Calculated properties

Crystal	Space group	Functional	Result
orthorhombic Hf1 Sc1 Zr4	Immm	r2SCAN	electric field gradient Vzz at Sc -1.01 ×10²¹ V/m²; asymmetry parameter of the electric field gradient at Sc 0.13; size of the Sc NMR quadrupolar coupling CQ 5.36 MHz; highest nuclear quadrupole resonance frequency of scandium 1.15 MHz; electric field gradient Vzz at Hf -0.82 ×10²¹ V/m²; asymmetry parameter of the electric field gradient at Hf 0.72
LaZnTl	P63/mmc	r2SCAN	N(EF) including spin-orbit coupling 0.33 per eV per atom